DFT results

## Sn4SiGe3 (Cm)
BEEF-vdW results
remark: doubtful: it includes the strain energy of another functional's geometry
energy of mixing from SnGe and SnSi in the P-6m2 structure: 5.202 meV/atom

## Sn2SiGe (Imm2)
AM05 results
remark: doubtful: it includes the strain energy of another functional's geometry
energy of mixing from SnGe and SnSi in the P-6m2 structure: 3.280 meV/atom